DFT results

When monoclinic Fr<sub>2</sub>AgAuS<sub>2</sub> (C2/m, monoclinic) is calculated with HSE, the computed energy band gap is 2.6 eV. We ran HSE12s on trigonal Hf<sub>2</sub>Zr<sub>2</sub>C (P-3m1, trigonal) and found that its computed energy band gap is 0.0 eV. We ran GGA-PBEsol on TiP-type ZrAs (P6<sub>3</sub>/mmc, hexagonal) (shear strain of +5.4% between the [11-20] and [0001] directions) and found that its DOS near E<sub>F</sub> (about ±0.2 eV) is 0.305 states/eV per atom, its E<sub>strain</sub> is 21.88 meV/atom and its shear stress is 6.504 GPa. When alpha-O (C2/m, monoclinic) (P = 4.5 GPa) is calculated with rVV10, the cell volume per atom is 13 Å³ per atom.